crystal  case  method  remark  result
aqueous conversion of [V(C2O4)(H2O)4]⁺ (octahedral, triplet, ligand bound by 2 carboxyl O) to [V(C2O4)(H2O)5]⁺ (capped trigonal prismatic, triplet, ligand bound by 2 carboxyl O)  balanced by liquid water; ligand, in any protonation state: oxalate  ωB97M-V/SMD//B3LYP-D4 with 12 explicit outer waters and a learned potential's vibrations  not checked against measurements; unsure by about 10 kJ/mol  standard-state Gibbs free energy change (25 °C) 10.0 kJ mol⁻¹
Zn/Zr co-substituted GaN in the layered hexagonal phase, kept flat, with cation-site fractions of 8.33% and 8.33%, respectively  clamped to the wurtzite phase's (0001) plane at +2% biaxial strain, one quasi-random Ga40Zn4Zr4N48 cell  HSE06 on r2SCAN+rVV10 geometries  not checked against measurements  ΔE relative to the wurtzite film 362.6 meV per formula unit